Simulation summary

formula & symmetry & functional & enthalpy of mixing ΔH$_{mix}$ from the P1 end members Ag$_2$CdSiSTe$_3$ and Ag$_2$CdSiSeTe$_3$ [meV atom⁻¹] \\
\hline
ordered Ag$_2$CdSiSe$_{0.5}$S$_{0.5}$Te$_3$ & P1 & DFT (PBEsol) & -2.756 \\